Simulation summary

Compound	System	Functional	Remark	Quadrupole coupling constant eQV_zz/h of ¹³⁷Ba [MHz]	Spin density integrated over the atom's Voronoi cell [electrons]
monoclinic HfO$_2$	Ba-vacancy pair ($\mathrm{Ba_{Hf}}$–$\mathrm{Vac_{O}}$), charge +1, spin 1/2, on the O site with 3 Hf at a mean 2.08 Å, about C1 symmetry, nucleus: Ba with 8 O at 2.40 to 3.35 Å, part of the defect, 2.42 Å from the atom with the most spin	DD-PBE0 on HSE06 geometries	this charge is never the stable one	-162	0.033